Calculated properties

When zinc germanium nitride (ZnGeN₂) (space group P-6m2) (at 6 GPa) is calculated with PBE+D3(BJ) (remark: doubtful), the density of states within about 0.2 eV of the Fermi level is 0.304 states/eV per atom.